Computed values

## one CO molecule on free-standing graphene with a 10-atom vacancy cluster (two fused rings) edged by 8 C-H groups (one H per rim carbon)
r2SCAN+rVV10 results
zero-point energy shift of the penetration transition state relative to the free-gas limit: 0.025 eV

## Xe/SiO₂ (one atom on a pristine free-standing hexagonal bilayer)
r2SCAN+rVV10 results
zero-point energy shift of the penetration transition state relative to the free-gas limit: 0.022 eV

## isolated He atom on a free-standing pristine graphene sheet
r2SCAN+rVV10 results
zero-point energy shift of the penetration transition state relative to the free-gas limit: 0.241 eV

## one CO2 molecule on free-standing monolayer h-BN with a ten-atom hole (two fused rings) whose 8 rim atoms each carry one H, the relaxed defect's two sides differ, and one is called the upper
r2SCAN+rVV10 results
zero-point energy shift of the penetration transition state relative to the free-gas limit: 0.016 eV

## one Kr atom on free-standing pristine hexagonal bilayer SiO2
r2SCAN+rVV10 results
zero-point energy shift of the penetration transition state relative to the free-gas limit: 0.024 eV

## one Xe atom on free-standing monolayer h-BN with a four-atom hole (one N and its three neighbours) whose 6 rim atoms are replaced by O
r2SCAN+rVV10 results
zero-point energy shift of the penetration transition state relative to the free-gas limit: 0.019 eV

## pristine freestanding hexagonal SiO₂ bilayer with one HCl molecule on it
r2SCAN+rVV10 results
zero-point energy shift of the penetration transition state relative to the free-gas limit: 0.069 eV

## one Xe atom on freestanding N-doped porous graphene (one C₆ ring removed, N substituting for the 6 rim atoms)
r2SCAN+rVV10 results
zero-point energy shift of the penetration transition state relative to the free-gas limit: 0.017 eV